Computed values

| Compound | Space group | Functional | Remark | Energy of mixing from SrInAl2Sb and SrCdAl2Sb in the P3m1 structure [meV/atom] |
|---|---|---|---|---|
| Sr3Cd2InAl6Sb3 | P31m | GGA-PBEsol | doubtful: the cell and its end members may not have kept one structure | 3.956 |